Calculated properties

regular In-O bond near the boundary between an amorphous SiO2 layer and its amorphous InGaZnO4 underlayer (model 2), 0.4 Å into the amorphous SiO2 from interface 1, total charge 0, reaction: In-O + H2O → In-OH + H-O
functional: r2SCAN+rVV10
remark: one path at one site in one model; the bonds that change differ from those named; an end point may not be fully relaxed; the path dips below its end; not checked against measurements
energy of the final state relative to the neutral site alone and H2O in the gas: 1.35 eV

intact Zr–O bond near the amorphous ZrO2/amorphous SiO2 interface, 2.1 Å into the amorphous ZrO2 from interface 1, total charge 0, reaction: Zr-O + H2O → Zr-OH + H-O
functional: r2SCAN+rVV10
remark: one path at one site in one model; the bonds that change differ from those named; an end point may not be fully relaxed; may include a change elsewhere in the stack; the path dips below its end; not checked against measurements
energy of the final state relative to the neutral site alone and H2O in the gas: 0.43 eV

regular Hf-O bond near the interface of HfO2/nitrided SiO2 on Si(001), 1.1 Å into the amorphous SiO2 from interface 2, the first interface of SiO2 with HfO2, total charge 0, reaction: Hf-O + H2O → Hf-OH + H-O
functional: r2SCAN+rVV10
remark: one path at one site in one model; the end is hardly a minimum; not checked against measurements
energy of the final state relative to the neutral site alone and H2O in the gas: 1.46 eV

a regular Si-O bond near the interface of SiO2 on Si(001), 0.7 Å into the amorphous SiO2 from interface 1, total charge 0, reaction: among the atoms of Si-O + H2O, a step that breaks O-H and forms Si-O and O-H
functional: HISS
remark: one path at one site in one model; not checked against measurements
energy of the final state relative to the neutral site alone and H2O in the gas: 1.19 eV

O vacancy near the interface of orthorhombic Hf0.5Zr0.5O2(100) on amorphous SiO2, 5.0 Å into the amorphous SiO2 from interface 1, total charge 0, reaction: Si-Si + H2O → Si-OH + H-Si
functional: HISS
remark: one path at one site in one model; may include a change elsewhere in the stack; the products have a lower arrangement; not checked against measurements
energy of the final state relative to the neutral site alone and H2O in the gas: -1.37 eV

regular Si-O bond near the interface of SiO2 on Si0.75Ge0.25(001) strained to Si, 0.6 Å into the Si0.75Ge0.25 from interface 1, total charge 0, reaction: Si-O + H2O → Si-OH + H-O
functional: HISS
remark: one path at one site in one model; the products have a lower arrangement; not checked against measurements
energy of the final state relative to the neutral site alone and H2O in the gas: 1.51 eV

regular Hf-O bond near the interface of amorphous HfO2 on monolayer WSe2, 2.4 Å into the amorphous HfO2 from interface 1, total charge 0, reaction: Hf-O + H2O → Hf-OH + H-O
functional: r2SCAN+rVV10
remark: one path at one site in one model; the end is hardly a minimum; the products have a lower arrangement; not checked against measurements
energy of the final state relative to the neutral site alone and H2O in the gas: 0.17 eV

a regular Zn-O bond near the interface of amorphous Al2O3 on amorphous InGaZn4O7, 0.1 Å into the amorphous InGaZn4O7 from interface 2, total charge 0, reaction: Zn-O + H2O → Zn-OH + H-O
functional: HSE
remark: one path at one site in one model; the bonds that change differ from those named; an end point may not be fully relaxed; the path dips below its end; not checked against measurements
energy of the final state relative to the neutral site alone and H2O in the gas: 0.91 eV